Simulation summary

Task: estimate the HSE06 result for the (10-10) surface of Y3MnAl3Si2 (space group P-62m) (5.9 Å film) (remark: not the ground state).
Answer: average DOS within approximately ±0.2 eV of the Fermi level 0.267 states/eV per atom, electron spin polarization in an energy window around E_F -45.84 % and maximum spin magnetic moment on a single atom 3.940 μB

Task: estimate the r2SCAN+rVV10 result for TaCrN (space group P31m).
Answer: average DOS within approximately ±0.2 eV of the Fermi level 0.626 states/eV per atom

Task: estimate the r2SCAN result for the (101) surface of Ti5GeSb2 (space group I4/mcm) (11.5 Å film).
Answer: average DOS within approximately ±0.2 eV of the Fermi level 0.967 states/eV per atom

Q: What does SOGGA give for the (110) face of TiNbVIr (space group F-43m) (13.1 Å thick layer)?
A: The average DOS within approximately ±0.2 eV of the Fermi level is 0.880 states/eV per atom.

Task: estimate the r2SCAN result for a (110) film of TiV2 (about 9 Å thick, with Hf for the outermost Ti).
Answer: average DOS within approximately ±0.2 eV of the Fermi level 1.458 states/eV per atom

Task: estimate the r2SCAN result for Mg3Gd2Ni2 (space group Cmmm).
Answer: average DOS within approximately ±0.2 eV of the Fermi level 0.580 states/eV per atom, electron spin polarization in an energy window around E_F 11.34 % and maximum spin magnetic moment on a single atom 6.890 μB

Q: What does r2SCAN+rVV10 give for the (10-11) face of V7Co6 (space group R-3m) (4.0 Å thick layer)?
A: The average DOS within approximately ±0.2 eV of the Fermi level is 1.587 states/eV per atom.

Q: What does PBEsol give for the (001) face of Sc2TaNbGe2 (space group P-4m2) (7.4 Å thick layer) (remark: doubtful)?
A: The average DOS within approximately ±0.2 eV of the Fermi level is 0.961 states/eV per atom.

Task: estimate the r2SCAN result for the (010) face of Fe3Si4 (space group C2/m) (5.4 Å thick layer) (remark: doubtful).
Answer: average DOS within approximately ±0.2 eV of the Fermi level 0.500 states/eV per atom, electron spin polarization in an energy window around E_F -33.49 % and maximum spin magnetic moment on a single atom 2.615 μB

Q: What does r2SCAN give for Rh5CoAl4 (space group P4/mmm)?
A: The average DOS within approximately ±0.2 eV of the Fermi level is 0.385 states/eV per atom, the electron spin polarization in an energy window around E_F is -52.79 %, the G_VRH is 103.0 GPa, the Young's modulus E in the Hill approximation is 265.6 GPa, the single-crystal elastic constant C11 is 351.8 GPa and the single-crystal elastic constant C12 is 138.7 GPa.

Task: estimate the r2SCAN result for MnCu2Ga (space group Fm-3m).
Answer: average DOS within approximately ±0.2 eV of the Fermi level 0.290 states/eV per atom, mean Fermi velocity ⟨v_F⟩ 8.570 10⁵ m/s, electron spin polarization in an energy window around E_F -5.99 % and maximum spin magnetic moment on a single atom 3.806 μB

Q: What does PBEsol give for the (11-20) face of Hf4InGaN2 (space group P-6m2) (8.0 Å thick layer) (remark: doubtful)?
A: The average DOS within approximately ±0.2 eV of the Fermi level is 0.562 states/eV per atom.

Task: estimate the PBEsol result for W3MoC4 (space group Imm2).
Answer: average DOS within approximately ±0.2 eV of the Fermi level 0.163 states/eV per atom, G_VRH 287.2 GPa, Young's modulus E in the Hill approximation 695.1 GPa, Poisson's ratio from the Hill-averaged bulk and shear moduli 0.210, longitudinal sound velocity v_l (polycrystalline) 7.457 km s⁻¹ and polycrystalline transverse sound velocity 4.517 km s⁻¹

Q: What does optB86b-vdW give for MnAlSi (space group P4/nmm)?
A: The average DOS within approximately ±0.2 eV of the Fermi level is 0.545 states/eV per atom, the electron spin polarization in an energy window around E_F is -56.84 % and the maximum spin magnetic moment on a single atom is 1.572 μB.

Q: What does PBEsol give for the (111) face of Hf2Co6B (space group Fm-3m) (17.2 Å thick layer)?
A: The average DOS within approximately ±0.2 eV of the Fermi level is 0.895 states/eV per atom, the electron spin polarization in an energy window around E_F is -27.56 % and the maximum spin magnetic moment on a single atom is 0.674 μB.

Task: estimate the r2SCAN result for the (100) face of BaPtGa3 (space group I4mm) (13.4 Å thick layer).
Answer: average DOS within approximately ±0.2 eV of the Fermi level 0.558 states/eV per atom

Task: estimate the PBEsol result for a (110)-oriented slab of MoIr (~10 Å thick ({100} of the parent cubic lattice)).
Answer: average DOS within approximately ±0.2 eV of the Fermi level 0.976 states/eV per atom

Q: What does r2SCAN+D3(BJ) give for a free-standing 2D crystal of Zr2TiSe3Te3 (space group Cm) (1 monolayer)?
A: The average DOS within approximately ±0.2 eV of the Fermi level is 0.239 states/eV per atom.

Task: estimate the WC result for Ti4MoN4 (space group I4/m).
Answer: average DOS within approximately ±0.2 eV of the Fermi level 0.319 states/eV per atom

Q: What does BLYP give for the (101) face of IrCoGe4 (space group P4/mmm) (10.0 Å thick layer)?
A: The average DOS within approximately ±0.2 eV of the Fermi level is 0.652 states/eV per atom.

Task: estimate the PBEsol result for the (101) face of Ti2TaCo3 (space group P4/mmm) (5.5 Å thick layer).
Answer: average DOS within approximately ±0.2 eV of the Fermi level 1.092 states/eV per atom

Q: What does PBEsol give for the (101) face of YScAs (space group P4/nmm) (14.4 Å thick layer)?
A: The average DOS within approximately ±0.2 eV of the Fermi level is 1.151 states/eV per atom.

Q: What does r2SCAN give for the (101) face of MoSi2-type Au2Al (9.3 Å thick layer)?
A: The average DOS within approximately ±0.2 eV of the Fermi level is 0.324 states/eV per atom.

Task: estimate the r2SCAN result for the (100) surface of BaRhIrSn2 (space group P4/nmm) (9.2 Å film).
Answer: average DOS within approximately ±0.2 eV of the Fermi level 0.597 states/eV per atom

Task: estimate the PBEsol result for the (100) face of CoPd3 (space group I4/mmm) (7.6 Å thick layer).
Answer: average DOS within approximately ±0.2 eV of the Fermi level 1.438 states/eV per atom, electron spin polarization in an energy window around E_F -70.46 % and maximum spin magnetic moment on a single atom 2.201 μB

Task: estimate the HSE06 result for a (001)-oriented slab of Fe2Pd8Au (thickness t ≈ 12 Å (ordered-cell indices), Cu substitution at the outermost Pd sites) (remark: doubtful: the cells may be in different spin or electronic states, so their differences needn't come from the stated change).
Answer: average DOS within approximately ±0.2 eV of the Fermi level 0.296 states/eV per atom, electron spin polarization in an energy window around E_F -33.71 % and maximum spin magnetic moment on a single atom 3.816 μB

Task: estimate the HSE06 result for the (101) face of Hf4ZnGa (space group P4/mcc) (4.0 Å thick layer).
Answer: average DOS within approximately ±0.2 eV of the Fermi level 0.751 states/eV per atom

Q: What does r2SCAN give for a (100) film of Y2HfGa2 (about 14 Å thick (on the ordered crystal's own axes), with Al for the outermost Ga)?
A: The average DOS within approximately ±0.2 eV of the Fermi level is 1.007 states/eV per atom.

Q: What does r2SCAN give for the (010) face of LaCu2F6 (space group C2/m) (4.1 Å thick layer)?
A: The average DOS within approximately ±0.2 eV of the Fermi level is 0.593 states/eV per atom, the electron spin polarization in an energy window around E_F is -100 % and the maximum spin magnetic moment on a single atom is 0.429 μB.

Task: estimate the HSE06 result for Y3NiAl3Ge2 (space group P-62m).
Answer: average DOS within approximately ±0.2 eV of the Fermi level 0.404 states/eV per atom

Task: estimate the HSE06 result for the (0001) surface of Ba8Sr6Ir (space group R-3) (14.1 Å film).
Answer: average DOS within approximately ±0.2 eV of the Fermi level 0.959 states/eV per atom

Task: estimate the vdW-DF-cx result for a free-standing 2D crystal of ScHfTe4 (space group P2/m) (1 monolayer).
Answer: average DOS within approximately ±0.2 eV of the Fermi level 0.355 states/eV per atom